| Crystal | Space group | Case | Functional | Result | experiment |
|---|---|---|---|---|---|
| Ga3PAs2 (0 1 0) | Imm2 | 5.9 Å film | HSE06@PBE | calculated bandgap energy 1.00 eV | - |
| Ag | Fm-3m | - | DFT-PBE | density of states within about 0.4 eV of the Fermi energy 0.301 states/eV per atom; free-carrier plasma energy averaged over all directions 8.965 eV; ρ × λ (directional average) 8.700 10⁻¹⁶ Ω m² | plasma energy = 8.88 eV (Drude fit to reflectance) |